stannic selenide (SnSe2) (R-3m, #166), (0001)-oriented surface, top layer Se, then Sn / r2SCAN+rVV10 / E_surf 0.13 J/m²
Ti5Ga3(0001) surface (P63/mcm, #193), top layer half a layer of Ti, then Ti3Ga3 / r²SCAN / E_surf 1.84 J/m²
Ca10Al6Ge9 (R-3m), (11-20) surface, ending in Ca over Ge / r²SCAN / E_surf 0.86 J/m²
ErMgPd(10-10) surface (P-62m, #189), top layer Er, then Pd / r²SCAN / E_surf 1.24 J/m²
rhombohedral Bi2Te3 (R-3m), (01-111) surface, ending in Te (out of BiTe) over Bi (out of BiTe) and Te / r2SCAN+rVV10 / E_surf 0.34 J/m²
MgMoN2(0001) surface (P63/mmc, #194), top layer half a layer of Mg, then N / r²SCAN / E_surf 2.72 J/m²
strontium tetrafluoroberyllate (SrBeF4) (P21/c, #14), (010)-oriented surface, top layer SrF, then F / r²SCAN / E_surf 0.67 J/m²
dipalladium silicide (Pd2Si) (Pnma, #62), (100)-oriented surface, top layer Pd, then Pd and 2 Si / r²SCAN / E_surf 1.54 J/m²